Computed values

Hf₅C₄N (110) (I4/m), 10.3 Å film by r²SCAN+SOC (remark: doubtful: it includes the strain energy of another functional's geometry) → surface energy 2.95 J m⁻²
Nb₂MoTe₆ (C2/m), free-standing 2D crystal, 1 layer by r²SCAN+D3(BJ) → cleavage energy 0.45 J m⁻²